DFT results

## HfO2 + 18.8 at.% Eu (cation basis), orthorhombic Pbca, antipolar, with 4.69% of O sites empty to balance the dopant charge, stress-free, one quasi-random Hf26Eu6O61 cell
r2SCAN+rVV10 results
remark: not checked against measurements; the polar phase is strongly distorted; a more distorted form of the stress-free polar phase is lower; a more distorted form of the stress-free antipolar phase is lower
energy relative to the polar orthorhombic Pca2_1 phase: -27.4 meV per formula unit

## antipolar orthorhombic (Pbca) ZrO2 with S on 1.56% of the anion sites, stress-free, Zr32O63S cell
HSE06 on r2SCAN+rVV10 geometries results
remark: not checked against measurements
energy relative to the polar orthorhombic Pca2_1 phase: -10.4 meV per formula unit

## (Al, Mo)-codoped t-HfO2 (P42/nmc) with dopants on 6.25% and 3.12% of cation sites, respectively, stress-free, one quasi-random Hf29Al2MoO64 cell
r²SCAN results
remark: the same calculation in r2SCAN+rVV10 missed its lab check; the tetragonal cell is distorted, and is tetragonal only on average
energy relative to the polar orthorhombic Pca2_1 phase: 11.0 meV per formula unit

## (La, W) co-doped monoclinic Hf0.5Zr0.5O2 (P21/c) with 6.25% La and 3.12% W on the cation sites, stress-free, one quasi-random Zr15Hf14La2WO64 cell
r2SCAN+rVV10 results
remark: not checked against measurements
energy relative to the polar orthorhombic Pca2_1 phase: -17.4 meV per formula unit

## Hf0.5Zr0.5O2 in the antipolar Pbca structure, dual-substituted on the cation sublattice with 6.25% Sr and 6.25% W, stress-free, one quasi-random Hf14Zr14Sr2W2O64 cell
LDA results
remark: not checked against measurements
energy relative to the polar orthorhombic Pca2_1 phase: -14.9 meV per formula unit

## tetragonal (P42/nmc) HfO2 with Tm on 12.5% of the cation sites and compensating vacancies on 3.12% of the O sites, stress-free, one quasi-random Hf28Tm4O62 cell
r2SCAN+rVV10 results
remark: this method missed its lab check; the tetragonal cell is distorted, and is tetragonal only on average
energy relative to the polar orthorhombic Pca2_1 phase: -11.2 meV per formula unit

## (Al, W)-codoped t-HfO2 (P42/nmc) with dopants on 12.5% and 6.25% of cation sites, respectively, stress-free, one quasi-random Hf26Al4W2O64 cell
HSE06 on r2SCAN+rVV10 geometries results
remark: the same calculation in r2SCAN+rVV10 missed its lab check; the tetragonal cell is distorted, and is tetragonal only on average
energy relative to the polar orthorhombic Pca2_1 phase: -43.7 meV per formula unit

## (Mg, W)-codoped t-Hf0.5Zr0.5O2 (P42/nmc) with dopants on 6.25% and 6.25% of cation sites, respectively, stress-free, one quasi-random Hf14Zr14Mg2W2O64 cell
r²SCAN results
remark: the same calculation in r2SCAN+rVV10 missed its lab check; the tetragonal cell is distorted, and is tetragonal only on average
energy relative to the polar orthorhombic Pca2_1 phase: 20.4 meV per formula unit

## tetragonal (P42/nmc) phase of ZrO2 with cation-site Al on 3.12% of cation sites and anion-site H on 1.56% of anion sites, stress-free, one quasi-random Zr31AlO63H cell
r2SCAN+rVV10 results
remark: this method missed its lab check
energy relative to the polar orthorhombic Pca2_1 phase: 14.7 meV per formula unit

## ZrO2 in the antipolar Pbca structure, dual-substituted on the cation sublattice with 3.12% Si and 3.12% Ti, stress-free, one quasi-random Zr30SiTiO64 cell
HSE06 on r2SCAN+rVV10 geometries results
remark: not checked against measurements; the polar phase is strongly distorted
energy relative to the polar orthorhombic Pca2_1 phase: 19.2 meV per formula unit

## germanium-doped Hf0.75Zr0.25O2, antipolar orthorhombic phase (Pbca), dopant concentration 3.12% of cation sites, stress-free, one quasi-random Hf23Zr8GeO64 cell
HSE06 on r2SCAN+rVV10 geometries results
remark: not checked against measurements
energy relative to the polar orthorhombic Pca2_1 phase: 3.6 meV per formula unit

## antipolar orthorhombic (Pbca) HfO2 with Sr on 3.12% of the cation sites and Ta on 6.25% of the cation sites, stress-free, one quasi-random Hf29Ta2SrO64 cell
LDA results
remark: not checked against measurements
energy relative to the polar orthorhombic Pca2_1 phase: -18.9 meV per formula unit

## tetragonal (P42/nmc) phase of Hf0.5Zr0.5O2 with cation-site Y on 3.12% of cation sites and anion-site F on 1.56% of anion sites, stress-free, one quasi-random Zr16Hf15YO63F cell
r²SCAN results
remark: the same calculation in r2SCAN+rVV10 missed its lab check
energy relative to the polar orthorhombic Pca2_1 phase: 54.9 meV per formula unit

## (Y, Mo) co-doped monoclinic HfO2 (P21/c) with 6.25% Y and 3.12% Mo on the cation sites, stress-free, one quasi-random Hf29Y2MoO64 cell
HSE06 on r2SCAN+rVV10 geometries results
remark: not checked against measurements
energy relative to the polar orthorhombic Pca2_1 phase: -59.6 meV per formula unit

## tetragonal (P42/nmc) ZrO2 with Ge on 6.25% of the cation sites and Ce on 6.25% of the cation sites, stress-free, one quasi-random Zr28Ge2Ce2O64 cell
r2SCAN+rVV10 results
remark: this method missed its lab check
energy relative to the polar orthorhombic Pca2_1 phase: -57.4 meV per formula unit

## Hf0.5Zr0.5O2 in the antipolar Pbca structure, dual-substituted on the cation sublattice with 12.5% Al and 6.25% Mo, stress-free, one quasi-random Hf13Zr13Al4Mo2O64 cell
r²SCAN results
remark: not checked against measurements
energy relative to the polar orthorhombic Pca2_1 phase: 41.8 meV per formula unit